DFT results

MgIn2P2 (P63/mmc) was studied in DFT (PBEsol), where its theoretical energy band gap equals 0.00 eV. CoNiB2 (Pmc21) was studied in mBEEF, where its near-Fermi-level density of states (DOS, window half-width ≈ 0.2 eV) equals 0.561 states/eV per atom. Within vdW-DF-cx, Mn2Fe3Ga4 (P-3m1) (at 12 GPa) is found to have a magnetic moment per atom of 1.14 μ_B/atom. Within DFT (PBEsol), BaSr2Hg4 (Immm) is found to have a mean atomic volume of 31.6 Å3/atom.